## Be5STe4 (R3m), +2% biaxial strain in the (10-10) plane, other dimensions held
r2SCAN results
remark: without LO-TO splitting
highest-frequency Γ mode without LO–TO splitting: 558 cm^-1

## CaSrSi (F4̄3m, no. 216)
PET-MAD-S 1.6+D3(BJ) (machine-learned potential) results
remark: without LO-TO splitting
highest-frequency Γ mode without LO–TO splitting: 211 cm^-1

## Hf₂MoPt (P4/mmm, no. 123)
rev-vdW-DF2 results
volume per atom: 17.9 Å³/atom

## Cd₂SeS (P3m1, no. 156)
HSE06 results
highest Γ-point phonon frequency of the simulation cell: 268.3 cm^-1